{"compound": "amorphous InGaZnO4", "system": "O atom (neighbours Ga at 1.79 Å (which has 4 O), Zn at 1.91 Å (4 O), Zn at 1.93 Å (4 O)), no defects, quench #5, broadening = 1 eV, energy calibrated to expt. ZnO peak", "method": "LAK with a full core hole on r2SCAN geometries", "remark": "not checked against measurements; a learned potential made the glass", "peak cross-section of the O K-edge absorption (1st of 3 peaks) [Mb]": 0.59, "peak cross-section of the O K-edge absorption (2nd of 3 peaks) [Mb]": 1.00, "peak cross-section of the O K-edge absorption (3rd of 3 peaks) [Mb]": 1.04}